r2SCAN+rVV10 predicts that Sn3PtCa3 (C2/m) has a formation energy of -0.87 eV per atom.

r2SCAN+rVV10 gives Ni3Gd2Si (R-3m) a bulk modulus of 129 GPa.